Computed values

TASK gives NaPbIrH6 (space group F-43m) (remark: doubtful) an orientationally averaged effective hole mass (harmonic average) of 2.141 m_0.
rVV10 predicts that RbTaOIBr₃ (space group P1) (remark: doubtful) has an orientationally averaged effective hole mass (harmonic average) of 1.045 m_0.
PBEsol gives Cs₂PtS₂ (space group Immm) an orientationally averaged effective hole mass (harmonic average) of 0.981 m_0, a VRH shear modulus G of 17.49 GPa, a Hill Young's modulus EH of 45.25 GPa, a VRH Poisson's ratio of 0.293 and an isotropic aggregate VP of 3.093 km s⁻¹.
PBEsol predicts that NbVO₅ (space group P4/nmm) (remark: doubtful) has an orientationally averaged effective hole mass (harmonic average) of 2.042 m_0.
TASK predicts that TlMgScI₂Br₄ (space group C2) (remark: doubtful) has an orientationally averaged effective hole mass (harmonic average) of 1.908 m_0.
TASK gives Na₃AuO (space group Pm3̄m) an orientationally averaged effective hole mass (harmonic average) of 1.059 m_0.
PBEsol predicts that BeZnTe₂ (space group Pmc2₁) has an orientationally averaged effective hole mass (harmonic average) of 0.322 m_0, a VRH shear modulus G of 30.69 GPa, a Hill Young's modulus EH of 77.60 GPa, a VRH Poisson's ratio of 0.264 and an isotropic aggregate VP of 4.168 km s⁻¹.
PBEsol gives Ba₂Y₂Ag₂S₂Te₃Se (space group Cm) an orientationally averaged effective hole mass (harmonic average) of 0.308 m_0, a VRH shear modulus G of 28.77 GPa, a Hill Young's modulus EH of 72.17 GPa, a frequency of the highest optical mode at Γ in the computed cell of 247.8 cm-1, a mixing energy relative to BaYAgSSe₂ and BaYAgSTe₂ in the Cmcm structure of 3.811 meV atom⁻¹ and a VRH Poisson's ratio of 0.254.
r2SCAN+rVV10 predicts that Cs₂CaMgAs₂ (space group P4̄m2) (remark: doubtful) has an orientationally averaged effective hole mass (harmonic average) of 1.853 m_0.
r²SCAN predicts that Be3CdZn2Se6 (space group P3m1) has an orientationally averaged effective hole mass (harmonic average) of 0.508 m_0.
PBEsol gives Rb3KPo2 (space group P-4m2) an orientationally averaged effective hole mass (harmonic average) of 2.075 m_0, a VRH shear modulus G of 5.24 GPa, a Hill Young's modulus EH of 13.69 GPa, a frequency of the highest optical mode at Γ in the computed cell of 101.3 cm-1, a mixing energy relative to K₂Po and Rb₂Po in the Fm3̄m structure of 3.552 meV atom⁻¹ and a VRH Poisson's ratio of 0.306.
LMBJ gives Sc₂In₂AlN₅ (space group R3̄m) an orientationally averaged effective hole mass (harmonic average) of 0.749 m_0.
r²SCAN predicts that Au₂CaSiTe₄ (space group I4̄2m) has an orientationally averaged effective hole mass (harmonic average) of 0.327 m_0.
TASK gives CaPdO₃ (space group Cmcm) (remark: doubtful) an orientationally averaged effective hole mass (harmonic average) of 2.173 m_0.
r2SCAN+D3(BJ)-ATM gives CsRb5C2O6F2 (space group Pm) (remark: doubtful) an orientationally averaged effective hole mass (harmonic average) of 4.959 m_0.
HSE06+D3(BJ) predicts that AuN2Te (space group P-1) (remark: doubtful) has an orientationally averaged effective hole mass (harmonic average) of 1.840 m_0.
HSE06+D3(BJ) gives TiSn2S6 (space group C2/m) an orientationally averaged effective hole mass (harmonic average) of 0.522 m_0, a VRH shear modulus G of 28.10 GPa, a Hill Young's modulus EH of 69.51 GPa and a VRH Poisson's ratio of 0.237.
HSE06 gives K₂PF₅ (space group I4mm) (remark: doubtful) an orientationally averaged effective hole mass (harmonic average) of 4.557 m_0.
HSE06 predicts that RbSnInBr₄Cl₂ (space group C2) has an orientationally averaged effective hole mass (harmonic average) of 4.614 m_0 and a frequency of the highest optical mode at Γ in the computed cell of 228.4 cm-1.
PBEsol+D3 predicts that MgHgCdS3 (space group Imm2) has an orientationally averaged effective hole mass (harmonic average) of 0.309 m_0.
optPBE-vdW predicts that In₂S₂Te (space group I4₁md) (remark: doubtful) has an orientationally averaged effective hole mass (harmonic average) of 2.466 m_0.
PBEsol gives Mg₂Zn₄S₅Se (space group P3m1) an orientationally averaged effective hole mass (harmonic average) of 0.427 m_0, a VRH shear modulus G of 25.99 GPa, a Hill Young's modulus EH of 69.16 GPa, a C11 of 106.2 GPa and a C12 of 53.29 GPa.
r²SCAN predicts that BeCdHgZnS₄ (space group Pm) has an orientationally averaged effective hole mass (harmonic average) of 0.409 m_0, a VRH shear modulus G of 26.85 GPa, a Hill Young's modulus EH of 71.53 GPa, a VRH Poisson's ratio of 0.332 and an isotropic aggregate VP of 4.566 km s⁻¹.
GAM predicts that NaHgSbSe₄ (space group I4̄) has an orientationally averaged effective hole mass (harmonic average) of 1.272 m_0.
mBEEF predicts that MgAl₂HfO₆ (space group R3) (remark: doubtful) has an orientationally averaged effective hole mass (harmonic average) of 2.647 m_0.
r²SCAN gives HfSn₂GeO₈ (space group Cmm2) an orientationally averaged effective hole mass (harmonic average) of 1.605 m_0, a VRH shear modulus G of 108.9 GPa, a Hill Young's modulus EH of 280.8 GPa, a VRH Poisson's ratio of 0.289 and an isotropic aggregate VP of 7.036 km s⁻¹.
LDA gives Ag₂AlInSeS₃ (space group P1) an orientationally averaged effective hole mass (harmonic average) of 0.417 m_0.
PBEsol predicts that Pb3Hf2O7 (space group I4/mmm) has an orientationally averaged effective hole mass (harmonic average) of 0.524 m_0.
AK13 predicts that LiBC₄P₄ (space group P4̄3m) (remark: doubtful) has an orientationally averaged effective hole mass (harmonic average) of 4.876 m_0.
rVV10 predicts that V₄I₃Br₅ (space group Cm) (remark: not the ground state; doubtful) has an orientationally averaged effective hole mass (harmonic average) of 2.826 m_0.
r²SCAN gives KNaLi₂Be₄Sb₄ (space group C2/m) an orientationally averaged effective hole mass (harmonic average) of 0.296 m_0, a VRH shear modulus G of 26.96 GPa, a Hill Young's modulus EH of 64.89 GPa, a frequency of the highest optical mode at Γ in the computed cell of 536.3 cm-1, a VRH Poisson's ratio of 0.203 and an isotropic aggregate VP of 4.322 km s⁻¹.
LDA gives K₄AuBr₂Cl (space group P2/m) (remark: doubtful) an orientationally averaged effective hole mass (harmonic average) of 1.691 m_0.